Task: estimate the anisotropic Eliashberg theory in PBEsol result for CeCo4B4-type B4Rh4Y.
Answer: anisotropic Eliashberg Tc 13.0 K
Experiment gives B4Rh4Y (P42/nmc) a superconducting temperature of 11.3 K (CeCo4B4 type).

Task: estimate the DFT-r2SCAN result for monoclinic Ga16N18O2Zn5 in Cm, #8.
Answer: magnetic moment per atom 0.00 μB per atom